Calculated properties

Ti2GaN (space group R-3m)
functional: DFT-r2SCAN
lattice constant a: 2.992 Å
lattice constant c: 20.01 Å
density: 5.763 g/cm³
mean distance to the nearest neighbour: 2.254 Å
experiment: Ti2GaN (hexagonal, P63/mmc): density = 5.75 g/cm³ (from lattice parameters)

CsPbGaCl6 (space group P312)
functional: DFT-r2SCAN
lattice constant a: 7.015 Å
lattice constant c: 7.467 Å
density: 3.248 g/cm³
mean distance to the nearest neighbour: 2.566 Å

Sn6SiO8 (space group F-43m)
functional: DFT-r2SCAN
lattice constant a: 10.36 Å
density: 5.190 g/cm³
mean distance to the nearest neighbour: 1.938 Å
shortest distance from O to its first shell of neighbours: 1.651 Å
longest distance from O to its first shell of neighbours: 2.081 Å

AsO2 (space group Im-3m)
functional: r²SCAN+D3(BJ)
remark: doubtful
lattice constant a: 7.381 Å